r²SCAN predicts that MgSb2H2F14 [Pnma] has a theoretical electronic band gap of 5.80 eV.

r²SCAN gives YbAu3Ga7 [R-3c] a theoretical electronic band gap of 0.00 eV.

HSE06 predicts that CrF3·9H2O [R3] has a theoretical electronic band gap of 6.06 eV.

HSE06 gives RaNiH4 [Cmcm] a theoretical electronic band gap of 0.25 eV.

HSE06 gives YNbN2 [P63/mmc] a theoretical electronic band gap of 0.34 eV.

HSE06 predicts that Sr3Cu2Cd2As4 [P-3m1] has a theoretical electronic band gap of 0.82 eV.

r2SCAN+rVV10 gives Rb4Y3ScS8 [R-3m] a theoretical electronic band gap of 2.42 eV.

r²SCAN gives Sc3Ga2Al4 [C2/m] a theoretical electronic band gap of 0.00 eV.

HSE06 gives Li2PbIrO6 [R3] a theoretical electronic band gap of 1.22 eV.

HSE06 predicts that C9H3N3 [P21] has a theoretical electronic band gap of 4.52 eV.

HSE06 predicts that MnFe3V2(PO4)6 [P1] has a theoretical electronic band gap of 3.07 eV.

HSE06 gives Ba(XeF2)5(AsF6)2 [Fmmm] a theoretical electronic band gap of 4.62 eV.

HSE06 gives K6(SeO5)(SeO4) [P41212] a theoretical electronic band gap of 3.75 eV.

GW (G₀W₀@r2SCAN) gives portlandite Ca(OH)2 a theoretical electronic band gap of 7.63 eV.

r²SCAN gives Y6NiAl2 [P-62m] a theoretical electronic band gap of 0.00 eV.

HSE06 predicts that CaBi2O4 [Fdd2] has a theoretical electronic band gap of 2.21 eV.